When Si substituting for N (site 2 of 3) in B4N3P (Cm) (1 in 12) is calculated with PBEsol (remark: doubtful: it includes the strain energy of another functional's geometry), the substitutional energy is 4.83 eV.
We ran r2SCAN+D3(BJ) on a phosphorus-for-sulfur substitution (site 2 of 4) in hexagonal ordered W₀.₇₅Mo₀.₂₅S₂ (P6̄m2) (1 of 24 replaced) and found that its substitutional energy is 1.97 eV.
When a chlorine-for-oxygen substitution (next to 2 Cd and 4 Mg) in tetragonal ordered Mg₀.₅Cd₀.₂₅Zn₀.₂₅O (P4/mmm) (1 of 16 replaced) is calculated with LDA (remark: doubtful: it includes the strain energy of another functional's geometry), the substitutional energy is 4.42 eV.
When a cadmium-for-gallium substitution in hexagonal YGa₂ (P6/mmm) (1 of 16 replaced) is calculated with vdW-DF-cx (remark: doubtful: it includes the strain energy of another functional's geometry), the substitutional energy is 0.82 eV.
We ran r2SCAN on a bismuth-for-titanium substitution in monoclinic TiSiO₄ (C2) (1 of 6 replaced) (remark: doubtful: it includes the strain energy of another functional's geometry) and found that its substitutional energy is 8.07 eV.
We ran r2SCAN on a scandium-for-yttrium substitution in tetragonal YC₂ (1 of 8 replaced) and found that its substitutional energy is 0.55 eV.
We ran r2SCAN on Se substituting for P (3-fold site) in Au2P3 (C2/m) (1 in 18) and found that its substitutional energy is 1.34 eV.
We ran PET-OMat-S (machine-learned potential) on a copper-for-silver substitution in hexagonal NaAg₂ (P6/mmm) (1 of 18 replaced) and found that its substitutional energy is 0.51 eV.
When a bismuth-for-selenium substitution (site 2 of 5) in monoclinic ordered HfSnS₁.₅Se₂.₅ (Pm) (1 of 10 replaced) is calculated with r2SCAN+D3(BJ) (remark: doubtful), the substitutional energy is 1.51 eV.
We ran PBEsol on a cadmium-for-aluminum substitution in tetragonal ordered In₀.₇₅Al₀.₂₅P (P4̄2m) (-2.4% biaxial strain in the (001) plane, 1/4 doping) (remark: doubtful) and found that its substitutional energy is 1.67 eV.
We ran PET-OMat-S+D3(BJ) (machine-learned potential) on Zn substituting for Al (site 1 of 2) in YScAl2N4 (P2/m) (1 in 8) and found that its substitutional energy is 3.19 eV.
We ran vdW-DF-cx on a zinc-for-aluminum substitution in monoclinic MoAlB (C2/c) (1 of 10 replaced) (remark: doubtful: it includes the strain energy of another functional's geometry) and found that its substitutional energy is 0.40 eV.
When Ga substituting for Si (site 1 of 3) in Ge4Si3C (R3m) (1 in 12) is calculated with PET-OMAD-S (machine-learned potential), the substitutional energy is -0.74 eV.
When a magnesium-for-lithium substitution (next to 8 Li) in cubic Li₃Au (Fm3̄m) (1 of 24 replaced) is calculated with PET-OMAD-S (machine-learned potential), the substitutional energy is -0.11 eV.
We ran PET-OMat-S (machine-learned potential) on an antimony-for-tellurium substitution (site 1 of 3) in trigonal ordered NbWSe₂.₅Te₁.₅ (P3m1) (1 of 9 replaced) (remark: doubtful: it includes the strain energy of another functional's geometry) and found that its substitutional energy is 0.91 eV.
We ran PBE on a gallium-for-manganese substitution in wolframite-type MnMoO₄ (P2/c) (1 of 4 replaced) (remark: not the ground state; doubtful: it includes the strain energy of another functional's geometry) and found that its substitutional energy is 0.35 eV.
We ran PBEsol on a gallium-for-aluminum substitution (site 2 of 3) in triclinic Na₇Al₃O₈ (P1̄) (1 of 6 replaced) and found that its substitutional energy is 2.71 eV.
We ran PBE on an antimony-for-germanium substitution (next to 4 Si) in trigonal ordered Si₀.₅Ge₀.₅ (P3m1) (1 of 16 replaced) and found that its substitutional energy is 0.87 eV.
We ran r2SCAN on an antimony-for-tantalum substitution in trigonal Hf₃TaSe₇Te (P3m1) (1 of 4 replaced) (remark: doubtful: it includes the strain energy of another functional's geometry) and found that its substitutional energy is 1.27 eV.
We ran TPSS on Al substituting for Ge (site 2 of 2) in Zr3Ge3N8 (C2) (1 in 6) (remark: doubtful: it includes the strain energy of another functional's geometry) and found that its substitutional energy is -1.27 eV.
When P substituting for Se in Cd2SSe (P3m1) (1 in 9) is calculated with PET-OMat-S (machine-learned potential), the substitutional energy is 1.66 eV.
We ran PBE+D3(BJ) on a sulfur-for-selenium substitution (next to 3 Bi) in triclinic MnBi₂Se₂Te₂ (P1) (1 of 8 replaced) and found that its substitutional energy is -0.12 eV.
We ran PET-OMAD-S (machine-learned potential) on an antimony-for-lead substitution in rhombohedral ordered PbS₀.₅Se₀.₅ (R3̄m) (biaxially strained by +1.5% in the (0001) plane ({111} in cubic notation), substituted fraction 1/14) and found that its substitutional energy is 0.97 eV.
When a barium-for-lanthanum substitution in rhombohedral LaYScAlO₆ (R3) (1 of 4 replaced) is calculated with MACE-MPA-0 (machine-learned potential), the substitutional energy is 3.31 eV.
We ran LDA on Se substituting for S (next to 2 Sc and 2 Zr) in Sc2ZrAs2S2 (Pmmm) (1 in 8) (remark: doubtful: it includes the strain energy of another functional's geometry) and found that its substitutional energy is 0.55 eV.
We ran PBEsol on Ta substituting for Nb in Nb2CN (P-3m1) (under +2% of biaxial strain in the (0001) plane, 1 in 18) and found that its substitutional energy is 0.06 eV.
When a selenium-for-antimony substitution in cubic antiperovskite Ca₃NSb (1 of 7 replaced) is calculated with LDA (remark: doubtful: it includes the strain energy of another functional's geometry), the substitutional energy is -0.15 eV.
When a bismuth-for-tin substitution in trigonal GeSiCSn (P3m1) (1 of 9 replaced) is calculated with PET-OMat-S (machine-learned potential), the substitutional energy is 1.40 eV.
We ran PBEsol on a cadmium-for-gold substitution (2-fold site) in orthorhombic Au₂PbP₂ (Cmcm) (1 of 12 replaced) and found that its substitutional energy is 0.53 eV.
When an arsenic-for-silicon substitution (next to 2 Co and 2 Ni) in triclinic Co₃NiSi₈ (P1̄) (1 of 24 replaced) is calculated with PBEsol, the substitutional energy is 0.87 eV.
When Sb substituting for Ge in Mg4SnGe (P4/mmm) (1 in 4) is calculated with PBEsol, the substitutional energy is -0.09 eV.
When a zinc-for-cobalt substitution in trigonal CoNi₂Al₃ (P3̄m1) (1 of 6 replaced) is calculated with MACE-MPA-0 (machine-learned potential), the substitutional energy is 1.28 eV.